First-principles data

We ran DFT-HSE06 on an As vacancy with added H near the interface of Al2O3 on Ga-terminated GaAs(001) (1.7 Å into the GaAs from interface 1, the upper cation-terminated (001) face of GaAs against Al2O3) (remark: one site in one model; includes a wider rearrangement of the stack; the passivant doesn't stay bonded at the defect; its depth differs with its charge; not checked against measurements) and found that its passivation reaction energy (negative if exothermic) exchanging atoms with H2 molecules (Fermi level at mid-gap of GaAs) is -0.54 eV.